DFT results

| compound | space group | system | theory | remark | result |
|---|---|---|---|---|---|
| polar dissociation of an isolated C4H2 molecule to CHCCC⁺ and H⁻ by electron impact | - | parent molecule: butadiyne | B2GP-PLYP-D3(BJ)//ωB97X-D3(BJ) | not checked against measurements; spin-contaminated | thermochemical threshold energy at 0 K 15.29 eV |
| two-atom system of uncharged Sc and Pd in free space | - | lowest electronic state found, relative to the separate atoms | scalar-relativistic LDA | not checked against measurements | interaction energy (0.6 Å apart) 945.8 eV; interaction energy (0.7 Å apart) 533.8 eV; interaction energy (0.8 Å apart) 305.0 eV; interaction energy (0.9 Å apart) 180.0 eV; interaction energy (1 Å apart) 108.8 eV; interaction energy (1.1 Å apart) 65.95 eV |
| two-atom system of uncharged Ru and W in free space | - | lowest electronic state found | scalar-relativistic r2SCAN | - | highest occupied orbital energy (0.8 Å apart) -4.70 eV; highest occupied orbital energy (0.9 Å apart) -4.53 eV; highest occupied orbital energy (1 Å apart) -4.39 eV; highest occupied orbital energy (1.1 Å apart) -4.26 eV; highest occupied orbital energy (1.2 Å apart) -3.53 eV; highest occupied orbital energy (1.3 Å apart) -3.67 eV |
| amorphous Si3N4 with 4.3 NH2 and 4.3 NH per nm², carrying the product of Ru(dmbd)(CO)3 → Ru(dmbd)(CO)2* + CO | - | reaction Ru(dmbd)(CO)2* + H2 → RuH(CO)2(dmbd·H)*, 1.16 nm² cell | rev-vdW-DF2//r2SCAN+rVV10 | not checked against measurements; a higher saddle may lie on the way; its edge-sharing tetrahedra may be unusually reactive; one patch of a glass that a learned potential made; the slab has a lower form | activation barrier (from the adsorbed state) 1.02 eV; transition-state energy (relative to the separated reactants) 0.94 eV |
| amorphous WO3 with 4.1 × 10¹⁴ OH/cm² (model of W native oxide) | - | reaction [C2H5O]* + MoO2Cl2 → Cl* + [C2H5O]MoO2Cl at a full inhibitor layer of ethanol (bound by EtOH + OH* → C2H5O* + H2O; 3.4 per nm²), 1.46 nm² cell, gas at 10 Pa | transition-state theory on ωB97M-V//r2SCAN+rVV10 | not checked against measurements; from a constrained structure, not a true saddle; one patch of a glass that a learned potential made; the products lie above the transition state; with estimated vibrations | log10 of the rate constant of the reaction from the adsorbed state in s⁻¹ (400 °C) -3.6 |
| amorphous InZnO_x (In/Zn = 1/1) | - | Zn atom (bonded to 4 O; 3.34 Å from the defect) at an O vacancy holding one H (charge +1; as H on metal; the missing O was bonded to 4 In; nearest metals In at 2.1 Å, In at 2.2 Å, In at 2.2 Å, In at 2.4 Å and Zn at 3.5 Å) | r2SCAN meta-GGA | not checked against measurements; a learned potential made the glass; without the cell's charged background, about 0.2 eV higher per unit of positive charge; with the core hole its sign may differ | initial-state Zn 1s binding-energy shift (relative to its element's mean in the defect-free film) 0.14 eV; initial-state Zn 1s binding-energy shift (relative to the same atom without the defect) 0.09 eV |
| HCHO adsorbed on Ir(111) | - | - | RPBE//rev-vdW-DF2 | the same calculation in rev-vdW-DF2 missed its lab check; some starts fell apart, so it may be short-lived | adsorption energy (negative if bound) -0.27 eV; formation energy (against CH4(g), H2O(g) and H2(g)) 2.10 eV |
| 3C-SiC | No. 216 | H in an interstitial position complexed with a Si vacancy, 3C polytype, charge -1, spin 1, about C3v symmetry, nucleus: C with 1 H at 1.10 Å and 3 Si at 1.86 Å, 3.31 Å from the atom with the most spin | HSE06 hybrid DFT | - | isotropic ¹³C hyperfine coupling a -5.95 MHz; axial ¹³C hyperfine coupling b (A∥ = a + 2b) -0.12 MHz; net spin on the atom (in its Voronoi cell) 0.004 electrons; net s spin on the atom (in its PAW sphere) -0.001 electrons; net p spin on the atom (in its PAW sphere) 0.003 electrons |
| B19 MoIr | Pmma | r2SCAN structure, axes b < a < c | LAK + Boltzmann transport with a constant mean free path | the same calculation in r2SCAN missed its lab check | ordinary weak-field Hall coefficient at 295 K (negative if electron-like) (field along a) 1.88 ×10⁻¹⁰ m³/C; ordinary weak-field Hall coefficient at 295 K (negative if electron-like) (field along b) 1.55 ×10⁻¹⁰ m³/C; ordinary weak-field Hall coefficient at 295 K (negative if electron-like) (field along c) 0.681 ×10⁻¹⁰ m³/C; ordinary weak-field Hall coefficient at 295 K (negative if electron-like) (averaged over directions) 1.37 ×10⁻¹⁰ m³/C |
| InGaZnO4 in the amorphous state | - | Ga atom (bonded to 4 O; 3.31 Å from the defect) at interstitial H (charge +1; as a hydroxyl; nearest metals In at 2.6 Å, In at 2.6 Å, In at 2.8 Å, Ga at 3.3 Å and In at 3.3 Å) | r2SCAN meta-GGA | such values missed their lab check; a learned potential made the glass | quadrupole coupling C_Q of ⁷¹Ga -11.9 MHz; field-gradient asymmetry η 0.66 |
| diamond cubic Si | No. 227 | H in an interstitial position complexed with Fe in an interstitial position, charge 0, spin 3/2, about Cs symmetry, nucleus: Si with 3 Si at 2.36 to 2.42 Å and 1 Fe at 2.44 Å, 2.44 Å from the atom with the most spin | HSE06 hybrid DFT | the isotropic part lacks core polarization | principal ²⁹Si hyperfine value (smallest in size) -14.4 MHz; principal ²⁹Si hyperfine value (middle in size) -15.0 MHz; principal ²⁹Si hyperfine value (largest in size) -28.3 MHz |
| In–O bond cleavage by HF in the indium silicate cluster model In(OH)2(H2O)-OSi(OH)3 in aqueous solution | - | 3 further explicit waters, etchant at 1 mol/L, a path on which the metal first binds the new group | PBE0-D3(BJ)/SMD//B3LYP-D4 | this method missed its lab check; the change with temperature is unreliable; the metal has fewer neighbors than in many solids, so may react far more easily than its film; the metal may hold too few waters; ωB97M-V's barriers on metals are below measured ones; forms with a further bridge, which can be much lower, were left out | log10 of the Eyring rate per bond in s⁻¹ (80 °C, 1 mol/L of etchant) 8.5 |
| Ge_Nb in NbSi2(10-12) (Si-terminated, site depth 3.3 Å) | - | - | BEEF-vdW on rescaled rev-vdW-DF2 geometries | the same calculation in rev-vdW-DF2 missed its lab check on pure metals; metastable, as a structure with a displaced host atom lies lower | substitution energy (Ge taken from solid Ge, Nb returned to solid Nb) 4.09 eV; segregation energy (from the like site 4.1 Å deep, negative if this site is favored) -0.39 eV |
| O_i defect in amorphous Ga-Zn oxide, cation ratio Ga:Zn = 2:1 | - | at a site where it rests at charge 0 as a peroxide ion, with O bonded to Ga at 1.90 Å, Zn at 2.15 Å, Zn at 2.31 Å, and O bonded to Zn at 2.01 Å, Zn at 2.04 Å, Fermi level at the conduction band minimum, against ½O2 | HSE06 hybrid DFT | a learned potential made the glass; not checked against measurements, and a related check on crystals missed; a single hole may be bound too weakly; one site in one model | formation energy (charge -1) -0.47 eV |
| gas-phase dissociative electron attachment e⁻ + SnMe2(OH)2 → SnMe2(OH) + OH⁻ | - | - | B2GP-PLYP-D3(BJ)//ωB97X-D3(BJ) | not checked against measurements | thermochemical threshold energy at 0 K 2.30 eV |
| NH3 adsorption complex on Si0.5Ge0.5(100)-(2x1) at an hydrogen coverage of one atom per dimer atom | - | coverage 0.82 per nm², intact | ωB97M-V//r2SCAN+rVV10 | not checked against measurements; one random arrangement of the alloy | adsorption energy (negative if bound) -0.32 eV |